Computed values

## the gas-phase reaction Zr(NMe2) → Zr + NMe2
PBE0-D3(BJ) results
remark: not checked against measurements; a ground state's spin is unsure; spin-orbit coupling is treated only roughly
bond dissociation enthalpy, ΔH_298: 334.9 kJ/mol
entropy of reaction, ΔS_rxn (T = 298 K, P = 1 bar): 132 J/(mol K)

## gas-phase reaction Hf(OMe)3(OiPr) → Hf(OMe)2(OiPr) + OMe
PBE0-D3(BJ) results
remark: not checked against measurements
bond dissociation enthalpy, ΔH_298: 462.8 kJ/mol
entropy of reaction, ΔS_rxn (T = 298 K, P = 1 bar): 186 J/(mol K)

## gas-phase reaction ZnH(NH2) → ZnH + NH2
ωB97M-V//PBE0-D3(BJ) results
remark: not checked against measurements
bond dissociation enthalpy, ΔH_298: 358.1 kJ/mol
G(products) − G(reactants) at 298 K and 1 bar: 317 kJ/mol
G(products) − G(reactants) at 500 K and 1 bar: 289 kJ/mol
G(products) − G(reactants) at 700 K and 1 bar: 261 kJ/mol

## the gas-phase reaction BMe2Et → BMe2 + Et
r2SCAN-D4//PBE0-D3(BJ) results
remark: not checked against measurements
bond dissociation enthalpy, ΔH_298: 381.4 kJ/mol

## gas-phase reaction AsCl2(NHtBu) → AsCl2 + NHtBu
r2SCAN-D4//PBE0-D3(BJ) results
remark: not checked against measurements
bond dissociation enthalpy, ΔH_298: 254.9 kJ/mol

## gas-phase reaction GaH2(NiPr2) → GaH2 + NiPr2
PBE0-D3(BJ) results
remark: not checked against measurements
bond dissociation enthalpy, ΔH_298: 316.9 kJ/mol
entropy of reaction, ΔS_rxn (T = 298 K, P = 1 bar): 182 J/(mol K)

## gas-phase reaction TiF4(NCMe) → TiF4 + MeCN, NCMe: acetonitrile
CCSD(T)//PBE0-D3(BJ) results
remark: not checked against measurements
bond dissociation enthalpy, ΔH_298: 52.6 kJ/mol

## the gas-phase reaction InF3(OMe2) → InF3 + Me2O
ωB97M(2)//PBE0-D3(BJ) results
remark: this method missed its lab check
bond dissociation enthalpy, ΔH_298: 115.7 kJ/mol

## gas-phase reaction TiI(NMe2)3 → TiI(NMe2)2 + NMe2
r2SCAN-D4//PBE0-D3(BJ) results
remark: not checked against measurements
bond dissociation enthalpy, ΔH_298: 332.7 kJ/mol

## gas-phase reaction PH2(vinyl) → PH2 + vinyl
ωB97M-V//PBE0-D3(BJ) results
remark: not checked against measurements
bond dissociation enthalpy, ΔH_298: 343.0 kJ/mol
G(products) − G(reactants) at 298 K and 1 bar: 294 kJ/mol
G(products) − G(reactants) at 500 K and 1 bar: 260 kJ/mol
G(products) − G(reactants) at 700 K and 1 bar: 226 kJ/mol

## gas-phase reaction TaCl4(OiPr) → TaCl3(OiPr) + Cl
PBE0-D3(BJ) results
bond dissociation enthalpy, ΔH_298: 379.2 kJ/mol
entropy of reaction, ΔS_rxn (T = 298 K, P = 1 bar): 150 J/(mol K)

## the gas-phase reaction ZrH2 → ZrH + H
ωB97M(2)//PBE0-D3(BJ) results
remark: not checked against measurements; a ground state's spin is unsure; spin-orbit coupling is treated only roughly
bond dissociation enthalpy, ΔH_298: 299.8 kJ/mol

## the gas-phase reaction AlCl(NMe2)2 → Al(NMe2)2 + Cl
ωB97M(2)//PBE0-D3(BJ) results
remark: not checked against measurements
bond dissociation enthalpy, ΔH_298: 508.3 kJ/mol

## the gas-phase reaction InMe2(dmp) → InMe2 + dmp, dmp: 3-dimethylaminopropyl
ωB97M(2)//PBE0-D3(BJ) results
remark: not checked against measurements
bond dissociation enthalpy, ΔH_298: 329.0 kJ/mol

## gas-phase reaction SeH(OtBu) → SeH + OtBu
CCSD(T)//PBE0-D3(BJ) results
remark: not checked against measurements
bond dissociation enthalpy, ΔH_298: 221.4 kJ/mol

## gas-phase reaction Rh(Me-amd)(CO)2 → Rh(Me-amd)(CO) + CO, Me-amd: N,N'-dimethylacetamidinato
PBE0-D3(BJ) results
remark: not checked against measurements
bond dissociation enthalpy, ΔH_298: 225.5 kJ/mol
entropy of reaction, ΔS_rxn (T = 298 K, P = 1 bar): 157 J/(mol K)

## gas-phase reaction AlMe2(NHtBu) → AlMe2 + NHtBu
PBE0-D3(BJ) results
remark: not checked against measurements
bond dissociation enthalpy, ΔH_298: 405.2 kJ/mol
entropy of reaction, ΔS_rxn (T = 298 K, P = 1 bar): 189 J/(mol K)

## the gas-phase reaction La(dmamp)3 → La(dmamp)2 + dmamp, dmamp: 1-dimethylamino-2-methyl-2-propoxo
r2SCAN-D4//PBE0-D3(BJ) results
remark: not checked against measurements; the functionals disagree widely
bond dissociation enthalpy, ΔH_298: 463.0 kJ/mol

## gas-phase reaction Sn(NMe2)(OiPr)3 → Sn(OiPr)3 + NMe2
ωB97M(2)//PBE0-D3(BJ) results
remark: not checked against measurements
bond dissociation enthalpy, ΔH_298: 256.6 kJ/mol

## gas-phase reaction Ir(thd)(CO)2 → Ir(CO)2 + thd, thd: 2,2,6,6-tetramethyl-3,5-heptanedionato
ωB97M-V//PBE0-D3(BJ) results
remark: not checked against measurements; spin-orbit coupling is treated only roughly
bond dissociation enthalpy, ΔH_298: 429.8 kJ/mol
G(products) − G(reactants) at 298 K and 1 bar: 363 kJ/mol
G(products) − G(reactants) at 500 K and 1 bar: 316 kJ/mol
G(products) − G(reactants) at 700 K and 1 bar: 270 kJ/mol

## the gas-phase reaction SiCl3(NMe2) → SiCl3 + NMe2
PBE0-D3(BJ) results
remark: not checked against measurements
bond dissociation enthalpy, ΔH_298: 384.5 kJ/mol
entropy of reaction, ΔS_rxn (T = 298 K, P = 1 bar): 187 J/(mol K)

## gas-phase reaction ZnCl(hmds) → ZnCl + hmds, hmds: bis(trimethylsilyl)amido
r2SCAN-D4//PBE0-D3(BJ) results
remark: not checked against measurements
bond dissociation enthalpy, ΔH_298: 362.5 kJ/mol

## gas-phase reaction YMe3 → YMe2 + Me
CCSD(T)//PBE0-D3(BJ) results
remark: not checked against measurements
bond dissociation enthalpy, ΔH_298: 273.3 kJ/mol

## gas-phase reaction Cu(OtBu) → Cu + OtBu
ωB97M(2)//PBE0-D3(BJ) results
remark: not checked against measurements
bond dissociation enthalpy, ΔH_298: 271.3 kJ/mol

## gas-phase reaction MoO2I2 → MoOI2 + O
ωB97M(2)//PBE0-D3(BJ) results
remark: not checked against measurements
bond dissociation enthalpy, ΔH_298: 605.9 kJ/mol

## gas-phase reaction InCl2(hfac) → InCl2 + hfac, hfac: hexafluoroacetylacetonato
PBE0-D3(BJ) results
remark: not checked against measurements
bond dissociation enthalpy, ΔH_298: 354.2 kJ/mol
entropy of reaction, ΔS_rxn (T = 298 K, P = 1 bar): 213 J/(mol K)

## the gas-phase reaction ZrBr3 → ZrBr2 + Br
r2SCAN-D4//PBE0-D3(BJ) results
remark: not checked against measurements; a ground state's spin is unsure
bond dissociation enthalpy, ΔH_298: 445.7 kJ/mol

## the gas-phase reaction HfCl4(CO) → HfCl4 + CO
ωB97M(2)//PBE0-D3(BJ) results
remark: not checked against measurements
bond dissociation enthalpy, ΔH_298: 23.4 kJ/mol

## gas-phase reaction ScCp2(NH2) → ScCp2 + NH2
ωB97M(2)//PBE0-D3(BJ) results
remark: not checked against measurements
bond dissociation enthalpy, ΔH_298: 402.9 kJ/mol

## gas-phase reaction GaMe2(hfac) → GaMe2 + hfac, hfac: hexafluoroacetylacetonato
CCSD(T)//PBE0-D3(BJ) results
remark: not checked against measurements
bond dissociation enthalpy, ΔH_298: 480.7 kJ/mol

## gas-phase reaction SiMe3(iBu) → SiMe3 + iBu
PBE0-D3(BJ) results
bond dissociation enthalpy, ΔH_298: 352.3 kJ/mol
entropy of reaction, ΔS_rxn (T = 298 K, P = 1 bar): 191 J/(mol K)

## the gas-phase reaction HfBr3 → HfBr2 + Br
ωB97M-V//PBE0-D3(BJ) results
remark: not checked against measurements; spin-contaminated
bond dissociation enthalpy, ΔH_298: 412.7 kJ/mol
G(products) − G(reactants) at 298 K and 1 bar: 376 kJ/mol
G(products) − G(reactants) at 500 K and 1 bar: 351 kJ/mol
G(products) − G(reactants) at 700 K and 1 bar: 325 kJ/mol